Relaxed structures from a DFT study of Mg on Al's site at the Al core of the 30° Shockley partial in AlAs (F-43m)

They can include metastable forms and reference structures, such as a clean host or a free molecule. Learned potentials proposed many of the starting structures, and made any amorphous part.

The defect in the dipole's cell (Al287As288Mg, charge -1), relaxed in r2SCAN:
576
Lattice="21.4726 -19.6914 0.9582 20.3661 19.6914 -0.876 0 0 16.0645" pbc="T T T"
As 12.514 9.412 -0.371
Al 14.849 10.222 -0.253
Al 28.775 10.274 -0.313
As 17.217 6.139 -0.201
As 24.191 6.14 -0.165
Al 19.538 6.954 -0.167
Al 26.499 6.971 -0.222
As 19.517 9.413 -0.185
As 26.472 9.423 -0.231
Al 21.837 10.234 -0.179
As 14.874 12.688 -0.232
Al 17.208 13.507 -0.156
Al 24.163 13.521 -0.179
As 21.947 2.859 -0.081
Al 17.273 3.679 -0.132
Al 24.252 3.684 -0.103
As 21.844 12.691 -0.149
As 17.267 15.969 -0.071
As 24.199 15.974 -0.105
Al 15.12 0.402 0.015
Al 22.071 0.404 0.047
Al 19.607 16.804 -0.043
As 12.843 -0.424 0.076
Al 12.95 -2.873 0.243
Al 26.907 -2.877 0.245
As 29.343 -6.964 0.393
Al 10.717 -6.163 0.422
As 10.68 -3.735 0.396
As 31.704 -3.601 0.397
Al 31.67 -6.095 0.485
As 8.405 -6.981 0.592
Al 6.148 -2.862 0.72
Al 34.096 -2.883 0.78
As 6.242 -0.408 0.889
Al 3.983 0.421 0.935
As 34.436 -0.477 1.079
As 41.256 -0.425 1.081
Al 38.97 0.411 1.125
Mg 32.21 0.627 1.196
As 4.247 2.877 1.205
Al 6.626 3.642 1.291
Al 34.571 3.797 1.43
As 6.663 6.12 1.383
As 34.61 6.233 1.489
As 32.279 3.087 1.642
Al 9.007 6.912 1.556
Al 11.344 10.248 1.615
As 11.433 2.807 1.682
As 13.706 6.131 1.714
Al 29.956 7.031 1.664
As 29.94 9.473 1.678
Al 13.743 3.663 1.79
Al 27.706 3.707 1.831
As 20.708 6.135 1.849
As 27.664 6.162 1.781
Al 16.033 6.947 1.793
Al 23.022 6.956 1.84
As 16.023 9.411 1.768
As 22.996 9.411 1.825
Al 18.351 10.228 1.82
Al 25.309 10.237 1.785
As 25.305 12.687 1.815
As 9.461 -0.543 1.866
As 18.455 2.861 1.897
As 25.416 2.861 1.912
Al 20.768 3.677 1.913
As 18.369 12.69 1.851
Al 20.696 13.514 1.869
Al 23.08 16.812 1.929
Al 18.576 0.405 2.042
Al 25.562 0.406 2.042
As 20.75 15.973 1.952
As 16.269 -0.409 2.064
As 23.262 -0.423 2.059
As 30.124 -0.435 2.087
Al 11.634 0.358 2.077
As 18.762 -16.816 2.191
Al 21.083 -15.988 2.164
As 21.148 -13.527 2.242
Al 21.143 -6.146 2.25
As 21.083 -3.69 2.181
Al 16.407 -2.863 2.189
Al 23.397 -2.879 2.193
Al 16.551 -12.664 2.29
Al 23.475 -12.712 2.258
As 23.493 -10.25 2.284
As 16.542 -10.216 2.317
Al 18.855 -9.41 2.278
Al 25.823 -9.449 2.333
As 18.828 -6.956 2.259
As 25.81 -6.985 2.304
Al 14.166 -6.134 2.325
As 14.107 -3.683 2.267
As 28.095 -3.714 2.288
Al 30.409 -2.85 2.331
Al 11.886 -9.399 2.436
As 11.857 -6.949 2.444
Al 28.136 -6.172 2.377
Al 9.539 -2.857 2.42
As 30.496 -10.293 2.475
As 32.835 -6.959 2.524
Al 7.247 -6.171 2.618
Al 35.18 -6.182 2.729
As 7.26 -3.738 2.692
As 35.233 -3.718 2.812
Al 37.584 -2.889 2.9
Al 7.536 0.379 2.908
As 2.867 -0.416 2.963
Al 0.576 0.415 3.023
As 37.776 -0.425 3.111
Al 35.498 0.441 3.108
As 7.798 2.828 3.321
As 35.672 2.892 3.407
Al 33.436 7.016 3.511
Al 10.171 3.574 3.613
Al 31.1 3.813 3.633
As 10.18 6.068 3.601
As 12.513 9.409 3.648
As 31.11 6.246 3.667
Al 12.506 6.927 3.698
Al 28.779 10.268 3.701
As 14.946 2.852 3.834
As 17.213 6.132 3.816
As 24.191 6.141 3.848
Al 26.496 6.974 3.792
As 19.517 9.409 3.831
As 26.472 9.426 3.785
Al 14.847 10.223 3.766
Al 21.838 10.231 3.838
As 14.871 12.692 3.789
Al 24.168 13.518 3.84
As 21.946 2.858 3.93
As 28.852 2.892 3.852
Al 17.268 3.671 3.887
Al 24.247 3.685 3.909
Al 19.536 6.949 3.85
As 21.849 12.69 3.869
Al 17.206 13.508 3.859
As 17.262 15.972 3.944
As 24.212 15.976 3.92
As 19.783 -0.419 4.044
Al 22.079 0.402 4.043
Al 28.968 0.44 4.014
Al 19.601 16.804 3.97
As 26.697 -0.427 4.09
Al 15.082 0.397 4.069
As 22.228 -16.813 4.164
Al 17.623 -15.981 4.211
Al 24.569 -15.994 4.178
As 17.598 -3.692 4.191
As 24.579 -3.702 4.223
Al 19.902 -2.874 4.174
As 12.77 -0.424 4.166
As 17.677 -13.52 4.285
As 24.632 -13.53 4.268
Al 19.996 -12.702 4.257
Al 26.973 -12.732 4.338
As 20.007 -10.242 4.283
Al 15.373 -9.414 4.332
Al 22.329 -9.43 4.288
As 15.347 -6.965 4.314
As 22.31 -6.97 4.266
Al 24.634 -6.164 4.298
Al 17.655 -6.145 4.263
Al 12.943 -2.873 4.284
Al 26.899 -2.883 4.261
As 26.996 -10.26 4.355
As 13.062 -10.235 4.411
As 29.335 -6.968 4.411
As 31.673 -3.622 4.406
Al 29.331 -9.449 4.461
Al 10.696 -6.127 4.472
Al 31.664 -6.115 4.503
As 10.64 -3.666 4.479
As 8.399 -6.981 4.61
Al 6.172 -2.888 4.739
Al 34.036 -2.89 4.802
As 6.363 -0.428 4.925
Al 4.064 0.412 4.978
As 34.294 -0.417 5.113
As 41.217 -0.422 5.084
Al 38.924 0.419 5.136
As 4.258 2.874 5.227
Al 6.615 3.672 5.308
As 6.661 6.139 5.403
Al 34.592 3.768 5.45
As 34.588 6.207 5.505
Al 32.226 0.67 5.601
Al 9.007 6.919 5.575
Al 11.346 10.25 5.633
As 11.393 2.778 5.708
As 32.258 3.049 5.659
As 13.694 6.111 5.733
Al 29.945 7.03 5.685
As 29.938 9.466 5.693
Al 13.732 3.638 5.81
As 27.653 6.163 5.798
Al 16.026 6.936 5.809
As 16.02 9.402 5.782
As 22.995 9.407 5.842
Al 18.348 10.222 5.835
Al 25.309 10.228 5.805
As 25.3 12.678 5.838
As 18.468 2.86 5.91
As 25.401 2.861 5.927
Al 20.778 3.677 5.93
Al 27.686 3.713 5.853
As 20.712 6.134 5.864
Al 23.025 6.953 5.857
As 18.368 12.685 5.863
Al 20.694 13.51 5.883
Al 23.072 16.811 5.945
As 16.342 -0.423 6.043
Al 18.629 0.406 6.04
As 20.746 15.97 5.961
As 23.229 -0.429 6.074
As 30.157 -0.418 6.073
Al 25.515 0.406 6.064
As 18.748 -16.813 6.209
Al 21.076 -15.987 6.18
As 21.076 -3.696 6.195
Al 16.438 -2.878 6.196
Al 23.389 -2.884 6.209
Al 11.646 0.363 6.235
As 21.143 -13.526 6.259
Al 16.537 -12.682 6.306
Al 23.473 -12.709 6.275
As 16.532 -10.232 6.332
As 23.493 -10.247 6.301
Al 18.847 -9.419 6.293
As 18.822 -6.964 6.273
As 25.815 -6.976 6.323
Al 14.187 -6.166 6.33
Al 21.136 -6.153 6.265
As 14.146 -3.717 6.261
As 28.105 -3.687 6.309
Al 11.898 -9.449 6.431
Al 25.825 -9.443 6.354
As 11.888 -7.013 6.42
Al 28.143 -6.158 6.397
Al 30.441 -2.875 6.371
As 30.497 -10.288 6.494
As 32.834 -6.957 6.543
Al 7.244 -6.198 6.645
Al 9.551 -3.002 6.611
Al 35.173 -6.159 6.743
As 7.238 -3.76 6.738
As 35.21 -3.683 6.83
Al 37.573 -2.885 6.912
As 2.853 -0.415 6.954
Al 0.564 0.418 7.007
Al 7.366 0.411 7.038
As 37.717 -0.419 7.117
Al 35.428 0.45 7.226
As 9.555 -0.612 7.275
As 7.78 2.845 7.336
As 35.653 2.899 7.452
Al 33.433 7.003 7.541
As 10.175 6.072 7.619
Al 10.17 3.583 7.65
Al 31.083 3.797 7.71
As 31.107 6.231 7.672
Al 12.506 6.927 7.716
As 12.512 9.409 7.663
Al 28.773 10.25 7.72
As 14.97 2.853 7.845
As 17.22 6.137 7.83
Al 26.495 6.963 7.818
As 19.517 9.41 7.846
As 26.468 9.413 7.805
Al 14.846 10.224 7.776
As 14.871 12.694 7.792
As 28.833 2.89 7.862
Al 17.285 3.68 7.898
Al 24.253 3.682 7.937
As 24.188 6.137 7.869
Al 19.541 6.952 7.865
Al 21.837 10.229 7.854
As 21.842 12.686 7.885
Al 17.207 13.507 7.869
Al 24.159 13.511 7.86
As 17.262 15.969 7.947
As 24.185 15.966 7.938
Al 28.954 0.446 8.042
As 21.95 2.857 7.952
Al 19.599 16.805 7.978
As 12.996 -0.468 8.123
As 19.787 -0.418 8.073
As 26.684 -0.425 8.078
Al 15.238 0.405 8.054
Al 22.082 0.401 8.075
As 22.226 -16.812 8.177
Al 17.61 -15.98 8.233
Al 24.567 -15.992 8.198
As 17.606 -3.696 8.212
As 24.575 -3.702 8.239
Al 19.908 -2.874 8.193
As 17.667 -13.52 8.305
As 24.631 -13.529 8.283
Al 19.988 -12.702 8.273
As 20.003 -10.242 8.3
Al 22.325 -9.43 8.305
As 15.351 -6.975 8.335
As 22.307 -6.97 8.282
Al 17.658 -6.151 8.281
Al 24.631 -6.163 8.316
Al 13.015 -2.93 8.288
Al 26.893 -2.878 8.284
Al 26.973 -12.736 8.367
As 26.996 -10.263 8.377
As 13.06 -10.247 8.431
Al 15.371 -9.426 8.351
As 29.336 -6.965 8.43
As 31.686 -3.617 8.44
Al 29.33 -9.446 8.479
Al 10.752 -6.303 8.475
Al 31.666 -6.109 8.523
As 10.779 -3.899 8.483
As 8.406 -7.006 8.629
Al 6.127 -2.878 8.77
Al 34.043 -2.824 8.843
As 6.199 -0.421 9.005
Al 3.949 0.427 9.014
As 41.222 -0.421 9.071
Al 38.934 0.417 9.12
As 34.176 -0.365 9.193
As 4.242 2.879 9.251
Al 6.619 3.642 9.355
As 6.662 6.118 9.43
Al 34.54 3.763 9.499
As 34.585 6.205 9.535
Al 9.005 6.915 9.598
As 11.446 2.803 9.708
As 32.231 3.028 9.68
As 13.709 6.13 9.745
Al 29.949 7.022 9.702
As 29.941 9.458 9.709
Al 11.345 10.251 9.65
As 9.62 -0.633 9.85
Al 13.764 3.664 9.821
As 27.661 6.15 9.819
Al 16.037 6.947 9.823
As 16.023 9.41 9.793
Al 25.311 10.234 9.822
As 18.47 2.863 9.928
Al 20.78 3.681 9.948
Al 27.712 3.695 9.901
As 20.713 6.138 9.882
Al 23.026 6.957 9.876
As 22.997 9.412 9.859
Al 18.35 10.226 9.85
As 18.364 12.687 9.877
As 25.308 12.685 9.851
Al 20.689 13.51 9.9
As 30.071 -0.434 10.03
As 25.418 2.859 9.952
As 20.731 15.968 9.976
Al 23.053 16.807 9.964
As 16.358 -0.421 10.092
As 23.255 -0.424 10.1
Al 11.817 0.378 10.077
Al 18.639 0.409 10.075
Al 25.552 0.404 10.092
As 18.747 -16.814 10.22
Al 21.072 -15.985 10.193
As 21.081 -3.692 10.216
Al 16.454 -2.877 10.22
Al 23.394 -2.88 10.231
As 21.14 -13.524 10.273
Al 16.531 -12.682 10.329
Al 23.469 -12.71 10.292
As 23.49 -10.248 10.317
Al 18.847 -9.418 10.312
As 18.824 -6.962 10.294
As 25.809 -6.98 10.34
Al 21.139 -6.15 10.284
As 14.168 -3.723 10.299
As 28.091 -3.699 10.327
Al 32.203 0.677 10.348
As 16.532 -10.231 10.354
Al 25.821 -9.445 10.373
Al 14.196 -6.174 10.355
Al 28.136 -6.162 10.415
Al 9.599 -3.033 10.448
Al 30.41 -2.847 10.374
As 30.496 -10.29 10.51
Al 11.908 -9.474 10.471
As 11.909 -7.048 10.477
As 32.838 -6.955 10.559
Al 7.253 -6.18 10.656
As 7.265 -3.738 10.733
Al 35.181 -6.166 10.75
As 35.237 -3.699 10.826
Al 37.593 -2.888 10.923
As 2.789 -0.421 10.983
Al 7.567 0.317 11.001
Al 0.524 0.424 11.025
As 37.803 -0.43 11.114
Al 35.511 0.385 11.19
As 7.838 2.779 11.348
As 35.662 2.861 11.456
As 10.186 6.062 11.629
Al 33.436 7.011 11.57
Al 10.202 3.566 11.668
Al 31.144 3.838 11.733
As 31.106 6.267 11.701
Al 12.51 6.928 11.732
As 12.514 9.409 11.679
Al 28.777 10.266 11.73
As 17.22 6.139 11.847
Al 26.499 6.968 11.832
As 26.473 9.42 11.819
Al 14.849 10.221 11.79
As 14.873 12.687 11.805
As 14.966 2.859 11.863
As 28.893 2.868 11.893
Al 17.282 3.68 11.916
As 24.192 6.14 11.884
Al 19.541 6.954 11.882
As 19.517 9.413 11.863
Al 21.838 10.233 11.87
As 21.843 12.691 11.9
Al 17.206 13.505 11.888
Al 24.162 13.519 11.872
As 24.197 15.972 11.943
As 21.952 2.86 11.969
Al 24.255 3.684 11.952
As 17.263 15.965 11.969
Al 19.596 16.803 11.999
As 12.897 -0.441 12.132
As 19.794 -0.416 12.101
As 26.71 -0.421 12.126
Al 15.167 0.405 12.068
Al 22.089 0.404 12.094
Al 29.01 0.398 12.088
As 22.217 -16.807 12.191
Al 17.601 -15.985 12.245
Al 24.559 -15.987 12.219
As 17.609 -3.691 12.24
Al 19.911 -2.871 12.215
As 17.669 -13.523 12.321
As 24.629 -13.524 12.3
Al 19.988 -12.702 12.29
As 20.003 -10.241 12.318
Al 22.325 -9.427 12.322
As 22.308 -6.967 12.301
Al 24.632 -6.159 12.334
Al 17.661 -6.145 12.303
As 24.578 -3.699 12.26
Al 12.985 -2.898 12.287
Al 26.898 -2.874 12.306
Al 26.975 -12.738 12.386
As 27 -10.263 12.392
Al 15.377 -9.417 12.375
As 15.356 -6.968 12.364
As 29.345 -6.958 12.443
As 31.703 -3.591 12.437
As 13.071 -10.244 12.47
Al 29.333 -9.441 12.496
Al 10.736 -6.215 12.475
Al 31.672 -6.09 12.534
As 10.725 -3.788 12.464
As 8.409 -6.987 12.64
Al 6.146 -2.861 12.778
Al 34.089 -2.859 12.841
As 6.234 -0.41 12.951
Al 3.972 0.419 12.989
Al 32.299 0.683 12.95
As 41.231 -0.425 13.103
Al 38.958 0.42 13.142
As 34.441 -0.445 13.237
As 4.252 2.873 13.255
Al 6.642 3.607 13.357
As 6.67 6.095 13.434
Al 34.579 3.764 13.498
As 34.6 6.209 13.554
Al 9.008 6.907 13.606
As 9.45 -0.561 13.714
As 11.44 2.796 13.733
As 32.287 3.017 13.716
Al 29.942 7.051 13.715
As 29.937 9.485 13.727
Al 11.343 10.252 13.663
Al 13.749 3.659 13.84
As 13.708 6.128 13.762
As 27.662 6.153 13.832
Al 16.034 6.948 13.84
As 16.023 9.411 13.812
Al 25.312 10.239 13.835
As 18.466 2.865 13.945
Al 27.721 3.694 13.889
As 20.713 6.138 13.898
Al 23.026 6.958 13.891
As 22.998 9.413 13.875
Al 18.35 10.228 13.868
As 18.365 12.689 13.896
As 25.309 12.689 13.864
Al 20.691 13.513 13.916
As 25.421 2.863 13.965
Al 20.776 3.681 13.963
As 20.739 15.972 13.994
Al 23.065 16.811 13.973
As 16.323 -0.412 14.101
As 23.243 -0.423 14.122
As 30.315 -0.348 14.111
Al 11.633 0.337 14.095
Al 18.614 0.41 14.088
Al 25.536 0.407 14.105
As 18.75 -16.81 14.232
Al 21.071 -15.981 14.209
As 21.078 -3.691 14.239
Al 16.43 -2.867 14.235
Al 23.391 -2.878 14.248
As 21.145 -13.52 14.288
Al 16.54 -12.675 14.346
Al 23.473 -12.703 14.307
As 23.497 -10.24 14.332
Al 18.85 -9.413 14.331
As 18.823 -6.958 14.316
Al 21.138 -6.147 14.303
As 14.138 -3.695 14.31
As 28.132 -3.67 14.338
As 16.536 -10.224 14.376
Al 25.829 -9.435 14.386
As 25.825 -6.967 14.354
Al 14.182 -6.146 14.369
Al 28.154 -6.141 14.427
Al 9.552 -2.862 14.447
Al 30.462 -2.802 14.387
As 30.497 -10.296 14.522
Al 11.897 -9.43 14.482
As 11.887 -6.994 14.482
As 32.835 -6.954 14.572
Al 7.253 -6.166 14.669
As 7.264 -3.73 14.745
Al 35.186 -6.187 14.768
As 35.248 -3.731 14.843
Al 37.596 -2.89 14.946
As 2.816 -0.417 14.986
Al 7.59 0.314 15.002
Al 0.542 0.42 15.048
As 37.862 -0.435 15.146
Al 35.597 0.417 15.227
As 7.826 2.786 15.379
As 35.688 2.884 15.476
As 10.184 6.067 15.646
Al 33.435 7.032 15.574
Al 10.188 3.572 15.674
Al 31.13 3.83 15.73
As 31.11 6.263 15.693
Al 12.508 6.93 15.745
As 14.958 2.86 15.88
As 28.877 2.883 15.902
As 19.768 -0.413 16.12
As 26.729 -0.422 16.11
Al 29.02 0.422 16.084
As 22.222 -16.809 16.204
Al 24.565 -15.99 16.223
Al 19.897 -2.869 16.231
Al 17.623 -15.978 16.265
As 17.683 -13.517 16.336
As 24.632 -13.527 16.312
Al 19.999 -12.699 16.306
As 20.011 -10.239 16.333
Al 22.331 -9.426 16.337
As 22.314 -6.966 16.315
Al 24.637 -6.158 16.345
Al 17.651 -6.137 16.32
As 17.59 -3.682 16.257
As 24.586 -3.697 16.27
Al 26.979 -12.742 16.385
As 27.001 -10.266 16.402
Al 15.37 -9.402 16.389
As 15.34 -6.951 16.379
As 13.057 -10.214 16.482
Al 29.334 -9.447 16.507
